First-principles data

hybrid DFT (HSE06) predicts that La4Pd3Rh (space group P-1) (+2% isotropic strain within the (001) plane) has a DOS near EF (about ±0.4 eV) of 0.576 states/eV per atom, an E(ε) − E(0) of 5.718 meV/atom and a mean in-plane stress σ∥ (positive = tensile) of 1.750 GPa.
TM predicts that Sn2O3H2 (space group R-3) has a median of the energy distribution of optical transitions of 7.547 eV.
HSE06+D3(BJ) predicts that BiTaS4 (space group C2/m) has a DOS near EF (about ±0.2 eV) of 0.050 states/eV per atom.
DFT-PBEsol gives CsTaF6 (space group R-3m) (constrained to the RbTaF6 lattice) a median of the energy distribution of optical transitions of 12.52 eV.